* Si2N2O (space group Cmc21), vacancy of N next to interstitial H, charge +1, spin 1/2, about C1 symmetry, nucleus: Si with 1 O at 1.66 Å and 3 N at 1.71 to 1.72 Å, 3.1 Å from the atom with the most spin: PBEsol on HSE06 geometries (remark: this charge is never the stable one; the isotropic part lacks core polarization) isotropic ²⁹Si hyperfine coupling a -16.5 MHz, axial ²⁹Si hyperfine coupling b (A∥ = a + 2b) -1.42 MHz
* gas-phase dissociative ionization e⁻ + SiMe3Et → SiMe3⁺ + C2H5 + 2 e⁻: CCSD(T)//ωB97X-D3(BJ) (remark: not checked against measurements) thermochemical threshold energy at 0 K 10.03 eV
* InGaZnO4 (amorphous, quench rate = 270 K/ps), O atom (bonded to 1 Ga and 2 Zn; 2.58 Å from the defect) at interstitial H (charge -1; as H on metal; nearest metals Zn at 1.7 Å, In at 2.0 Å, Zn at 2.1 Å, Ga at 2.7 Å and Ga at 3.4 Å): r2SCAN meta-GGA (remark: such values missed their lab check; a learned potential made the glass; usually not the lowest form at this charge) quadrupole coupling C_Q of ¹⁷O 4.72 MHz, field-gradient asymmetry η 0.80
* bare Mo(110), C atom (bonded to 2 H and 2 C) of intact adsorbed EtCOOH, coverage 0.89 per nm²: r2SCAN ΔSCF on r2SCAN+rVV10 geometries (remark: not checked against measurements) core-level C 1s binding-energy shift (relative to C bonded to 2 H and 2 C in gaseous EtCOOH, after adding the adsorbate-free surface's work function) -1.55 eV, initial-state part of the C 1s shift (relative to C bonded to 2 H and 2 C in gaseous EtCOOH, after adding the adsorbate-free surface's work function) 0.60 eV, final-state (screening) part of the C 1s shift (relative to C bonded to 2 H and 2 C in gaseous EtCOOH, after adding the adsorbate-free surface's work function) -2.15 eV
* a regular Si-Si bond near the interface of SiO2 on Si(001) (model 3), 1.6 Å into the Si from interface 1, at a site bonded to 1 O + 3 Si: HSE06 hybrid DFT (remark: one site in one model) net spin moment (charge state +1) 1 μB, shortest distance across the vacancy, Si-Si (charge state +1) 2.70 Å, largest Hirshfeld spin of one atom, on Si (charge state +1) 0.41 μB
* hydrogenated amorphous silicon carbonitride (SiCN:H) with 39% H (modelled as Si36N22C28H54), reaction Si-N + HCl → Si-Cl + H-N of one molecule with one Si-N bond, at one 1.79 Å bond picked for a low product and as typical, with the attacked Si bonded to 4 N, and the leaving N to 3 Si at angles of 112° and 127° to the bond: transition-state theory on r2SCAN+rVV10 (remark: not checked against measurements; the glass is a bond-switching model; the highest of 3 saddles; a higher saddle may lie on the way; no tunnelling or back reaction) log10 of the prefactor in s⁻¹ (including the zero-point term, 900 °C) 11.2
* gas-phase reaction MoCl5(SH) → MoCl5 + SH: CCSD(T)//PBE0-D3(BJ) (remark: not checked against measurements) bond dissociation enthalpy at 298 K 79.0 kJ/mol
* amorphous Ga-Zn oxide (Ga:Zn = 1:1), O atom (bonded to 3 Zn; 3.87 Å from the defect) at an O vacancy holding two H (charge 0; as two H on metals; the missing O was bonded to 2 Ga and 1 Zn; nearest metals Ga at 1.8 Å, Zn at 1.9 Å, Ga at 2.2 Å, Zn at 3.2 Å and Ga at 3.2 Å): r2SCAN meta-GGA (remark: not checked against measurements; a learned potential made the glass; with the core hole its sign may differ) initial-state O 1s binding-energy shift (relative to its element's mean in the defect-free film) -0.65 eV, initial-state O 1s binding-energy shift (relative to the same atom without the defect) -0.04 eV
* amorphous indium zinc oxide with an atomic In:Zn ratio of 2:1, O atom (bonded to 2 In and 1 Zn; 3.90 Å from the defect) at interstitial H (charge -1; as a hydroxyl; nearest metals In at 2.5 Å, Zn at 2.6 Å, In at 2.7 Å, In at 2.9 Å and In at 2.9 Å): HSE06 on r2SCAN geometries (remark: such values missed their lab check; a learned potential made the glass; it may ionize in a larger cell; metals trap two of the electrons, and in HSE06 such forms are almost never as stable as charge +1; includes a lasting rearrangement of the glass) quadrupole coupling C_Q of ¹⁷O 5.63 MHz
* F⁺ fragment ion production via e⁻ + IrF3(OH) → IrF2(OH) + F⁺ + 2e⁻ in the gas phase: CCSD(T)//ωB97X-D3(BJ) (remark: not checked against measurements) thermochemical threshold energy at 0 K 21.01 eV
* rutile-based superlattice of TiO2 and ZrO2 layered parallel to the (001) plane, 2 and 2 cation planes in turn, stress-free, space group I-4: r2SCAN+rVV10 (remark: not checked against measurements) effective coordination number of Zr 6, largest displacement of Zr from its ideal site 0.07 Å, largest displacement of O from its ideal site 0.12 Å
* aqueous species Zn(C4H5O6)(H2O)4⁺, octahedral, singlet, ligand bound by 1 alcohol OH and 1 carboxyl O, protonated at alcohol O, carboxyl O and coordinated alcohol O; ligand, in any protonation state: L-tartrate: B3LYP-D4/C-PCM with no outer waters O-H bond length of the most positive H 0.971 Å, zero-point energy 530.7 kJ/mol, coordination number of Zn 6
* pristine p(2×2)-reconstructed Si(100) with buckled dimers, surface Si atom (bonded to 3 Si, and to C of the adsorbate; 0.5 Å below the adsorbate-free surface's top heavy atom) beside intact adsorbed Mo(CO)6, coverage 0.85 per nm²: HSE06 ΔSCF on r2SCAN+rVV10 geometries (remark: its lab check passed, but had no case like this; at best metastable, as a reacted form is lower) core-level Si 2p3/2 binding energy (from the vacuum level of the adsorbate-free surface, calibrated to one measured line) 104.36 eV, core-level Si 2p3/2 binding-energy shift (relative to the substrate's own line) 0.07 eV
* uncovered (111) face of rhodium, N atom (bonded to N, and to 2 Rh of the surface) of intact adsorbed N2O, coverage 1.01 per nm²: r2SCAN ΔSCF on r2SCAN+rVV10 geometries (remark: at best metastable, as a reacted form is lower) core-level N 1s binding energy (from the Fermi level, calibrated to one measured line) 397.40 eV
* wurtzite GaN with 8.33% Sc on the cation sublattice, (0001) film at -3% biaxial strain, one quasi-random Ga44Sc4N48 cell, single domain: r2SCAN meta-GGA (remark: the same calculation in r2SCAN+rVV10 missed its lab check) piezoelectric constant d33,f of a clamped film (along its normal) 1.07 pm/V
* a-HfO2 with a surface OH coverage of 6.7 per nm², reaction Hf(NEtMe)4 → HfC12H32N4(H)* (in which the surface's O-H bond parts, with what it took from the surface in brackets; Hf(NEtMe)4 = tetrakis(ethylmethylamido)hafnium) at a full inhibitor layer of butylphosphonic acid (bound by BuPO3H2 + OH* → PC4H10O3* + H2O; 3.3 per nm²), less one molecule per cell,, 1.19 nm² cell, gas at 10 Pa: transition-state theory on optB88-vdW//r2SCAN+rVV10 (remark: not checked against measurements; from a constrained structure, not a true saddle; one patch of a glass that a learned potential made; the product can fall back, so it assumes a further step that takes 1 s; with estimated vibrations) log10 of the net rate per site in s⁻¹, ignoring competing reactions (150 °C) 3.1, log10 of the net rate per site in s⁻¹, ignoring competing reactions (250 °C) 1.5, log10 of the net rate per site in s⁻¹, ignoring competing reactions (350 °C) -1.7
* gas-phase dissociative electron attachment e⁻ + PH2(SMe) → PH2⁻ + SMe: B2GP-PLYP-D3(BJ)//ωB97X-D3(BJ) (remark: not checked against measurements) thermochemical threshold energy at 0 K 1.53 eV
* Rb5Cd2Tl11 (space group Amm2), r2SCAN structure, axes a < c < b: r2SCAN with spin–orbit coupling + Boltzmann transport with a constant relaxation time (remark: the same calculation in r2SCAN missed its lab check on Hall coefficients for a constant mean free path; may not be converged; so anisotropic that a polycrystal's value can lie far from the mean) ordinary weak-field Hall coefficient at 295 K (negative if electron-like) (field along a) 136 ×10⁻¹⁰ m³/C, ordinary weak-field Hall coefficient at 295 K (negative if electron-like) (field along b) 61.1 ×10⁻¹⁰ m³/C, ordinary weak-field Hall coefficient at 295 K (negative if electron-like) (field along c) 92.2 ×10⁻¹⁰ m³/C, ordinary weak-field Hall coefficient at 295 K (negative if electron-like) (averaged over directions) 96.5 ×10⁻¹⁰ m³/C
* polar o-HfO2 with 6.25% of the cations replaced by Nd and 1.56% of the O sites left vacant as compensation, (111) film at 0% biaxial strain, one quasi-random Hf30Nd2O63 cell, single domain, axis 1 the long one and 3 along the polarization as counted from fluorite: DFT-LDA (remark: not checked against measurements) piezoelectric constant d33,f of a clamped film (along its normal) -2.05 pm/V
* amorphous indium zinc oxide with an atomic In:Zn ratio of 1:3, In atom (bonded to 5 O; 2.62 Å from the defect) at interstitial H (charge +1; as a hydroxyl; nearest metals Zn at 2.4 Å, Zn at 2.5 Å, Zn at 2.5 Å, Zn at 2.5 Å and In at 2.6 Å): LAK on r2SCAN geometries (remark: such values missed their lab check, which had only other elements; a learned potential made the glass) quadrupole coupling C_Q of ¹¹⁵In 225 MHz
* an SnS-type monolayer of SnSe, relaxed from a polar start: GGA-PBEsol (remark: not checked against measurements; it has no polar well) lattice constant along the armchair axis 4.236 Å, lattice constant along the zigzag axis 4.237 Å, thickness between its outer atomic planes 2.70 Å, polar displacement of the metals along the armchair axis 0.007 Å
* zinc-blende InP (space group F-43m), Ba on In's site: r2SCAN+rVV10 distance from the Ba atom to its nearest neighbour, P (charge +1) 2.98 Å, displacement of the Ba atom from the lattice site (charge +1) 1.27 Å, distance from the Ba atom to its nearest neighbour, P (charge 0) 2.90 Å, displacement of the Ba atom from the lattice site (charge 0) 1.06 Å, distance from the Ba atom to its nearest neighbour, P (charge -1) 2.91 Å, displacement of the Ba atom from the lattice site (charge -1) 0.96 Å
* clean (110) facet of W, reaction Hf(NO3)4 → HfN4O12* (with its ring open) at a full inhibitor layer of butanethiol (bound by BuSH → C4H9* + S* + ½ H2; 2.7 per nm²), less one molecule per cell,, 1.48 nm² cell: r2SCAN+rVV10 (remark: not checked against measurements) reaction energy (from the separated reactants to the adsorbed products) -5.97 eV
* orthorhombic PtSi (space group Pnma), freestanding [010]-oriented nanowire, 1.03 nm in diameter,, 20 atoms per repeat, as Pt10Si10: r2SCAN meta-GGA density of states at the Fermi level 0.401 states/(eV atom)